Simulation summary

Crystal  Symmetry  System  Theory  Remark  Result
the aqueous cleavage of the Si-Cl bond of Si(SiH3)3-Cl (a cluster model of silicon after a halogen's etch) by acid hydrolysis with H3O⁺  -  1 further explicit water, etchant at 1 mol/L, direct path with no adduct  LC-ωPBE-D3(BJ)/SMD//B3LYP-D4  this method missed its lab check; a structure keeps a stray imaginary mode; with so few waters the separated reactants lie too high, so the etchant seems too reactive  Gibbs energy of the product complex relative to the separated reactants (25 °C) 77.3 kJ/mol
a regular O atom near the interface of amorphous SiO2 on β-Ga2O3(-201)  -  1.0 Å into the β-Ga2O3 from interface 1, total charge +1, reaction: O-H → H on another O, sought towards the channel's middle  r2SCAN  one path at one site in one model; only H's modes are counted, with one too many at the saddle; not checked against measurements  zero-point correction to the forward barrier (with hydrogen) -0.007 eV; zero-point correction to the forward barrier (with deuterium) -0.005 eV; zero-point correction to the reverse barrier (with hydrogen) -0.012 eV; zero-point correction to the reverse barrier (with deuterium) -0.008 eV; zero-point correction to the reaction energy (with hydrogen) 0.004 eV; zero-point correction to the reaction energy (with deuterium) 0.003 eV
zinc-blende GaP  -  substitutional Ta impurity at the Ga site, net spin 2 μB at charge 0 and 1 μB at charge -1  DD-r2SCAN  the spin is unsure; such values missed their lab check  relaxation energy (charge 0, from the geometry of charge -1) 0.08 eV; Huang Rhys factor (charge 0, from the geometry of charge -1) 3.0; effective phonon energy (charge 0, along the 0/-1 configuration coordinate) 23 meV; relaxation energy (charge -1, from the geometry of charge 0) 0.08 eV; Huang Rhys factor (charge -1, from the geometry of charge 0) 2.9; effective phonon energy (charge -1, along the 0/-1 configuration coordinate) 23 meV
wurtzite ZnO  P63mc  Mn on Zn's site, charge 0, spin 5/2, about C3v symmetry, nucleus: Mn with 4 O at 2.03 to 2.04 Å, part of the defect and with the most spin  HSE06  transition-metal guests' couplings missed their lab check; the orbital term is left out, and may be large  isotropic ⁵⁵Mn hyperfine coupling a -138 MHz; axial ⁵⁵Mn hyperfine coupling b (A∥ = a + 2b) -0.05 MHz
gaseous MoH(CH2CHCHCH2)2(NH2)  -  -  ωB97X-D3(BJ)  -  dipole moment 0.40 D
CH₃CHOH* on CH₃-precovered Ru(0001), 5.9 CH₃ nm⁻²  -  1.02 nm² cell  RPBE//rev-vdW-DF2  the same calculation in rev-vdW-DF2 missed its lab check on clean surfaces  formation energy (against CH4(g), H2O(g) and H2(g)) 3.03 eV; change in adsorption energy from the clean surface (positive if weaker) 0.56 eV
gas-phase reaction Ru(C2H5)Cp(CO)2 + SiH(OSiH3)3 → RuH(C2H5)(CO)2 + Si(OSiH3)3(cyclo[CHCHCHCHCH])  -  second reactant: a molecular model of a hydride; surface modeled: silica  ωB97X-D3(BJ) (ωB97X-V for some structures)  -  reaction entropy at 298 K and 1 bar 14.2 J/(mol K); zero-point contribution to the reaction enthalpy -8.8 kJ/mol
the reaction MoOCl3* → MoCl3* + O* on Mo(110) precovered with 10.7 O per nm²  -  1.12 nm² cell  RPBE//rev-vdW-DF2  the layer has a lower arrangement that the search missed; the barrier may be far too high, as the path may not begin at the reactant's lowest pose; the layer rearranges into a higher form than its reference, and a lower one may exist; only an estimate, as no saddle converged  energy of the transition state relative to the gas-phase reactant 1.16 eV; energy of the transition state less that on the clean surface, both relative to the gas 3.88 eV
H monomer on Nb(110)  -  -  transition-state theory on r2SCAN+rVV10  this method missed its lab check on barriers  rate per path of hopping in the easiest direction (25 °C) 1.4e+08 s⁻¹; rate per path of hopping in the easiest direction (100 °C) 1.5e+09 s⁻¹; rate per path of hopping in the easiest direction (250 °C) 2.2e+10 s⁻¹; rate per path of hopping in the easiest direction (400 °C) 9.7e+10 s⁻¹
dissociation of adsorbed SiH₂Cl₂ into SiH₂Cl* and Cl* on the Co/Si-terminated (100) surface of CoSi at a Cp precoverage of 1.9 nm⁻²  -  1.56 nm² cell  rev-vdW-DF2  the barrier may be too high, as the path starts above the reactants' lowest state  Si-Cl distance in the transition state (breaking bond) 2.82 Å; magnitude of the transition state's imaginary frequency (rigid slab) 36 cm-1; net Bader charge on the adsorbate in the transition state -0.54 e; zero-point correction to the forward barrier -0.01 eV
N at the Σ5 (001) twist grain boundary in fcc Ir  -  one solute atom per 0.74 nm²  r2SCAN  only its sign was checked against measurements  Rice-Wang change in the work of separation per solute atom (negative if embrittling) (solute at its most stable site on either fracture surface) -1.45 eV; change in the work of separation per area (solute at its most stable site on either fracture surface) -0.31 J/m²
polar orthorhombic HfO₂  No. 29  pair made of a substitutional F impurity at the O site and a substitutional La impurity at the Hf site, charge +1, spin 1/2, on the O site with 3 Hf at a mean 2.10 Å, about C1 symmetry, nucleus: La with 7 O at 2.29 to 2.97 Å and 1 F at 2.46 Å, part of the defect, 2.31 Å from the atom with the most spin  DD-PBE0 on HSE06 geometries  a lower, rearranged state exists; the electron may be partly the host's own; the isotropic part lacks core polarization  isotropic ¹³⁹La hyperfine coupling a 106 MHz; axial ¹³⁹La hyperfine coupling b (A∥ = a + 2b) 50.2 MHz
(0001)-oriented WZ GaN between two shorted LaNiO₃(001) electrodes terminated by LaO planes  -  8 cation planes thick, cubic perovskite LaNiO3 strained to fit the film, single domain  LDA on r2SCAN+rVV10 geometries  not checked against measurements; an electrode reconstructed; an interface reacted  out-of-plane electric field in the film (negative if it opposes the polarization) -5.0 MV/cm
perovskite-phase CaTiO₃ with Cd occupying 1 of the Ca sites in 8 formula units  -  stress-free, space group Pm, pseudocubic axes a ≤ b ≤ c  r2SCAN+rVV10  not checked against measurements; the perovskite cell's tilts and polarity may come from its cation order; includes local shifts around the defects  mean polar displacement of Ti along a 0.000 Å; mean polar displacement of Ti along b 0.032 Å; mean polar displacement of Ti along c 0.053 Å
amorphous Ga-Zn oxide (Ga:Zn = 1:2)  -  O atom (neighbours Ga at 1.88 Å (which has 4 O), Zn at 1.97 Å (4 O), Zn at 2.02 Å (4 O), Zn at 2.42 Å (5 O)), defect-free, quenched sample 7, 1 eV broadening, energy scale calibrated to ZnO's measured peak  r2SCAN with half a core hole  not checked against measurements; a learned potential made the glass  peak cross-section of the O K-edge absorption (1st of 4 peaks) 1.01 Mb; peak cross-section of the O K-edge absorption (2nd of 4 peaks) 1.06 Mb; peak cross-section of the O K-edge absorption (3rd of 4 peaks) 0.77 Mb; peak cross-section of the O K-edge absorption (4th of 4 peaks) 0.59 Mb
single Zr-for-Ni substitution (site depth 4.4 Å) in Ni-terminated δ-Ni₂Si(100)  -  axes b < a < c  rev-vdW-DF2  this method missed its lab check on pure metals; the clean slab may be magnetic  substitution energy (Zr taken from solid Zr, Ni returned to ferromagnetic solid Ni) 0.57 eV
ferroelectric o-phase (Pca21) Hf₀.₅Zr₀.₅O₂ (111) layer between two grounded Ru (0001) contacts  -  6 cation planes thick, ordered alloy, hcp Ru strained to fit the film, abrupt single-domain model, polarization counted from cubic fluorite, with Al in place of the metal of the electrode's first plane at its top interface, polarized away from the top interface, planes counted from the interface that the polarization points away from  r2SCAN+rVV10  not checked against measurements  out-of-plane polar cation-anion offset in cation plane 1 0.21 Å; out-of-plane polar cation-anion offset in cation plane 2 0.22 Å; out-of-plane polar cation-anion offset in cation plane 3 0.21 Å; out-of-plane polar cation-anion offset in cation plane 4 0.21 Å; out-of-plane polar cation-anion offset in cation plane 5 0.21 Å; out-of-plane polar cation-anion offset in cation plane 6 0.26 Å
aqueous conversion of [Fe(C3H2O4)(OH)(H2O)2]⁻ (trigonal bipyramidal, quintet, ligand bound by 2 carboxyl O) to [Fe(C3H2O4)(OH)(H2O)3]⁻ (trigonal bipyramidal, quintet, ligand bound by 1 carboxyl O)  -  balanced by liquid water; ligand, in any protonation state: malonate  ωB97M-V/SMD//B3LYP-D4 with no outer waters  not checked against measurements  standard Gibbs energy change at 25 °C 29.7 kJ/mol
Rh(CF₃C(O)CC(CF₃)O)(CO)₂* → Rh(CO)₂* + CF₃C(O)CC(CF₃)O* on Rh(111)  -  -  harmonic transition-state theory on optB88-vdW//rev-vdW-DF2  the same calculation in rev-vdW-DF2 missed its lab check on barriers; a ligand is bound by another atom than usual; the saddle has no imaginary mode on a rigid slab; the barrier may be far too high, as the path may not begin at the reactant's lowest pose  log10 of the backward rate constant in s⁻¹ (300 °C, per site at unit coverages) 10.3
clean Ta(110) surface  -  C atom (bonded to 3 H and C) of intact adsorbed EtOH, coverage 0.81 per nm²  RPBE ΔSCF on r2SCAN+rVV10 geometries  at best metastable, as a reacted form is lower  core-level C 1s binding energy (from the Fermi level, calibrated to one measured line) 285.56 eV
bulk crystalline SrF₂  Fm-3m  etch reaction SrF2(s) + HBr(g) → SrFBr(g) + HF(g)  RPBE//r2SCAN+rVV10  only r2SCAN+rVV10 has a lab check's verdict  overall reaction energy per atom removed 2.91 eV
B1 MgO  -  Zn interstitial, charge +2  HSE06 (partly with r2SCAN force constants) + T-matrix  not checked against measurements; the defect's scattering is probably a little low; a charged defect's resonance can depend on the cell's size  lowest resonant phonon-scattering frequency (sharp or broad, from the scattering phase shifts) 2.6 THz
β-ZrF4(100) with one added ZrF4 unit  -  reaction Zr(THF)* + THF(g) → Zr(THF)2* at the added Zr atom (originally bonded to 6 F), 1.54 nm² cell  r2SCAN+rVV10  not checked against measurements; a state may be metastable  reaction energy of the ligand's uptake -1.48 eV
clean θ-phase TaN(0001) surface with tantalum termination  -  etch step O2(g) → 2 O (each on 3 Ta) (O2 breaking its O-O bond), 0.89 nm² cell  RPBE//r2SCAN+rVV10  not checked against measurements; its electronic state is in doubt; the surface is metastable, as it has a lower form  reaction energy (from the separated reactants to the product) -9.92 eV
gaseous PtCl2(CO)  -  name: carbonyldichloroplatinum  G0W0@ωB97X-D3(BJ)//ωB97X-D3(BJ)  not checked against measurements  binding energy of occupied level 13 (counted from the highest, with levels of like energy grouped) 24.7 eV; binding energy of occupied level 14 (counted from the highest, with levels of like energy grouped) 36.8 eV
substrate-free Hf₀.₅Zr₀.₅O₂ film with a thickness of 8 cation layers, cut parallel to the (101) plane of the polar Pca21 crystal  -  polar axis c, Hf and Zr in alternate planes, with 1 HCl taken up on each face per 37 Å² cell  one-shot HSE06 on r2SCAN+rVV10 orbitals and geometries  not checked against measurements; the bare film is only metastable; it may have no barrier to the lower form; sensitive to the arrangement of H; only metastable  change in ionisation energy from the bare film (from the bulk band edge, mean of both faces) 1.43 eV
a shorted capacitor of wurtzite Al0.86B0.14N (0001) between N-ended TaN(111) electrodes  -  8 cation planes thick, ordered alloy with zigzag chains of the rarer cation, rock-salt TaN strained to fit the film, single domain  LDA on r2SCAN+rVV10 geometries  the same calculation in r2SCAN+rVV10 missed its lab check; an electrode reconstructed; an interface reacted; includes any change in the interface's bonding  change in the electron barrier on polarization switching (pointing away from the electrode minus toward it) -0.58 eV
IrO2  P42/mnm  Mo migration by the vacancy mechanism, on Ir's site, paired with a vacancy of Ir  r2SCAN  -  Bader charge of Mo (in the lowest state) 2.72 e; magnetic moment of Mo (in the lowest state) 0 μB; relaxation volume (in the lowest state) -0.6 Å³; shortest Mo-O distance (in the lowest state) 1.77 Å
gas-phase dissociation Co(CO)(NO)(NMe3)⁺ → Co(NO)(NMe3)⁺ + CO  -  -  ωB97M-V//ωB97X-D3(BJ)  not checked against measurements; spin-contaminated; a ground state's spin is unsure  dissociation energy at 0 K 0.76 eV
w-AlN with 6.25% Si and 2.08% compensating vacancies on the cation sublattice  -  (0001) film at 0% biaxial strain, one quasi-random Al44Si3N48 cell, lowest unconstrained path found for polarization reversal in 48 formula units  HSE06 on r2SCAN+rVV10 geometries  not checked against measurements  switching barrier 68.4 meV per formula unit
the gas-phase dissociative ionization e⁻ + SiH3(NsBu2) → SiH3 + NsBu2⁺ (rearranged) + 2 e⁻  -  -  CCSD(T)//ωB97X-D3(BJ)  not checked against measurements  thermochemical threshold energy at 0 K 8.30 eV
SrO-terminated tetragonal SrTiO₃(001), initially bare, with 2.5 O per nm² each replaced by 2 F  -  reaction O(surface) + F2(g) → 2 F(surface) + 1/2 O2(g), 1.21 nm² cell  RPBE//r2SCAN+rVV10  not checked against measurements  mean reaction energy (from zero up to this coverage) -5.49 eV